hexagonal Al3Ir in P63/mmc, hexagonal; sX-LDA; density of states N(E) averaged over approximately EF ± 0.4 eV: 0.190 states/eV per atom
cubic Au2ScMg in Fm-3m, cubic; r2SCAN meta-GGA; density of states N(E) averaged over approximately EF ± 0.4 eV: 0.493 states/eV per atom
hexagonal Ru2B3 in P63/mmc, hexagonal, Bi substituting for Ru, 1 out of 16; r²SCAN+SOC; density of states N(E) averaged over approximately EF ± 0.4 eV: 0.284 states/eV per atom
trigonal ordered HfTa0.5Nb1.5C3 in P-3m1, trigonal; DFT (PBEsol); density of states N(E) averaged over approximately EF ± 0.4 eV: 0.319 states/eV per atom
hexagonal YMg15 in P-6m2, hexagonal; r²SCAN+SOC; density of states N(E) averaged over approximately EF ± 0.4 eV: 0.443 states/eV per atom
trigonal barium silicide in P-3m1, trigonal, Sc substituting for Ba, dopant: Sc, 25%; r2SCAN meta-GGA; density of states N(E) averaged over approximately EF ± 0.4 eV: 0.292 states/eV per atom
monoclinic NiPtZr2Ge4 in Pm, monoclinic, Sb substituting for Ge (next to 2 Ni and 1 Pt), 1 out of 16; HSE06 hybrid DFT; density of states N(E) averaged over approximately EF ± 0.4 eV: 0.391 states/eV per atom
tetragonal Pt12Mn3Hf in P4/mmm, tetragonal, neutral Mn-on-Pt antisite (site 4 of 5), calculated in a cell of 32 atoms; r²SCAN+rVV10; density of states N(E) averaged over approximately EF ± 0.4 eV: 0.571 states/eV per atom; spin polarization P close to the Fermi level: 19.95 %; total magnetization of the cell: 32.45 Bohr magnetons; maximum site-projected spin moment: 4.187 Bohr magnetons